First-principles data

V$_8$Mo (I4/mmm), (100) slab, 8.9 Å thick layer by LDA → electronic DOS in a window of about ±0.2 eV centered on the Fermi energy 1.258 states/eV per atom
Mn$_2$CoNi (I$\bar{4}$m2), (100) slab, 3.5 Å thick layer by PBEsol+DMFT → maximum long-time d-shell magnetic moment in the paramagnetic phase 3.913 Bohr magnetons, instantaneous d-shell moment (maximum over sites) 3.995 Bohr magnetons
Ca$_2$N (calcium subnitride) (R$\bar{3}$m), $\mathrm{V_{N}}^{0}$ defect, supercell size: 36 atoms by r²SCAN → electronic DOS in a window of about ±0.4 eV centered on the Fermi energy 0.319 states/eV per atom
LaHI$_2$, $\mathrm{V_{H}}^{0}$ defect in a sheet, supercell size: 64 atoms by PBEsol → net spin magnetisation per cell 1 Bohr magnetons, maximum site-projected spin moment 0.070 Bohr magnetons
AgHg2AlS4 (I-42m), (100) surface, 14.4 Å film by PBEsol → EA 5.2 eV
Cu$_2$Al$_5$, (101) thin film, roughly 8 Å in thickness, outermost Cu sites occupied by Pt by PBEsol → work function φ 4.4 eV
ZrSi2 (Cmcm), Mn substituting for Si (next to 2 Si and 6 Zr), 1 in 36 by AM05 → electronic DOS in a window of about ±0.4 eV centered on the Fermi energy 0.265 states/eV per atom, spin polarization near the Fermi level 1.81 %, net spin magnetisation per cell 3.525 Bohr magnetons, maximum site-projected spin moment 3.060 Bohr magnetons
ScMnF5 (C2/c), Sb substituting for Mn, 1 in 4 by TASK → net spin magnetisation per cell 16 Bohr magnetons, maximum site-projected spin moment 4.708 Bohr magnetons
MnPt$_3$Cu (Cmcm), (010) slab, 9.2 Å thick layer by PBEsol (remark: not the ground state) → total magnetic moment per atom 0.8 μB per atom
PbTi$_2$O$_5$ (Pmmn), (100) slab, 5.6 Å thick layer by WC → EA 2.4 eV
ordered Mg$_{0.75}$Zn$_{0.25}$SiN$_2$ (C2) by PET-OMat-S+D3(BJ) (machine-learned potential) → ΔH$_f$ -1.2 eV atom⁻¹
ordered SrGa$_{0.5}$Al$_{3.5}$ (P$\bar{4}$m2), $\mathrm{Ge_{Ga}}$ defect, sublattice concentration 1/4 by PBEsol → electronic DOS in a window of about ±0.4 eV centered on the Fermi energy 0.282 states/eV per atom
W$_4$MnCr$_7$Ge$_2$Si$_2$ (Fmm2) by HSE06 (remark: doubtful: it includes the strain energy of another functional's geometry) → ΔH$_f$ 0.3 eV atom⁻¹
Mg$_4$Zr$_2$AgAu$_3$Ga$_4$ (Pm) by vdW-DF3-opt2 (remark: doubtful: it includes the strain energy of another functional's geometry) → mixing energy relative to Mg$_2$ZrAu$_2$Ga$_2$ and Mg$_2$ZrAg$_2$Ga$_2$ in the R$\bar{3}$m structure 0.827 meV/atom
Co3Ni3Cu10 (Cmmm) by EAM (force field) → atomic volume 12 Å3/atom
CaRuGa$_2$ (Pnma), (001) slab, 8.8 Å thick layer by PBEsol → theoretical bandgap energy 0.0 eV
ilmenite-type lithium metaniobate (R$\bar{3}$), $\mathrm{Ta_{Li}}$ defect, sublattice concentration 1/8 by r²SCAN → substitutional energy 2.3 eV
CsAgF$_3$ (Cmmm), $\mathrm{V_{F}}^{0}$ defect (site 1 of 2), relative to the pure elements, supercell of 30 atoms by HSE06 (remark: doubtful: it includes the strain energy of another functional's geometry) → formation energy 1.5 eV
MgAgInSeS$_2$ (Cm) by r²SCAN → elastic Debye temperature θ$_D$ 219.1 K
NdPdGe$_2$ (Cmcm) by HSE06 → electronic DOS in a window of about ±0.4 eV centered on the Fermi energy 0.321 states/eV per atom, spin polarization near the Fermi level 2.30 %, maximum site-projected spin moment 3.066 Bohr magnetons
Zr$_3$B$_4$ (Immm), (100) slab, 8.0 Å thick layer by SevenNet-0 (machine-learned potential) → surface energy per unit area 2.7 J/m²
NbRuPt$_2$ (P4/mmm), $\mathrm{H_{i}}^{0}$ defect, relative to the pure elements, supercell of 32 atoms by MACE-MPA-0 (machine-learned potential) → formation energy 0.5 eV
β-Nb2C (P-31m), (10-10) surface, 6.2 Å film by r²SCAN → work function φ 3.5 eV
Sc$_3$Sb$_2$Te (C2/m), (010) slab, 12.3 Å thick layer by r²SCAN → work function φ 4.0 eV